DFT results

Calculations on orthorhombic SbCNCl6 in Cmc2_1, No. 36 with r2SCAN+D4 yield a ρ_calc of 2.34 g/cc and an energy relative to competing phases of 131 meV per atom.
With r²SCAN, we obtain for hexagonal ScRhAs in P-62m, No. 189 a compression modulus of 158 GPa.
With r²SCAN, we obtain for orthorhombic NaRhTiO4 in Cmc2_1, No. 36 a ρ_calc of 5.38 g/cc, an energy relative to competing phases of 50 meV per atom and an E_coh per atom of 5.37 eV per atom.
With HSE, we obtain for orthorhombic Tl3VO4 in Ama2, No. 40 a theoretical minimum direct band gap of 3.40 eV.
Calculations on orthorhombic YAcPtS3 in Cmcm, No. 63 with r²SCAN yield a volume of 22.0 Å³/atom.
With r2SCAN+rVV10, we obtain for monoclinic Pb2OI2 in C2/m, No. 12 an O p character of the valence band edge of 7 %.
With r²SCAN, we obtain for HgNiF6 in R-3 a formation energy per atom of -1.66 eV per atom.
Calculations on Pt3AlO2 in P-3m1 with r²SCAN yield a theoretical bandgap energy of 0.00 eV.
With r2SCAN+U, we obtain for FeVMoO7 in P-1 a formation energy per atom of -2.00 eV per atom.
Calculations on trigonal GaAlN2 in P3m1, No. 156 with r2SCAN+rVV10 yield a ρ_calc of 4.77 g/cc, an energy relative to competing phases of 8 meV per atom and an E_coh per atom of 5.28 eV per atom.
Measurements on SiO2 (cristobalite) find a formation enthalpy of -909.5 kJ/mol (298 K). With r²SCAN, we obtain for monoclinic SiO2 in P2_1, No. 4 a formation energy per atom of -3.01 eV per atom.
Calculations on monoclinic CaPt(CN)2 in C2/m, No. 12 with r²SCAN yield a volume of 17.1 Å³/atom.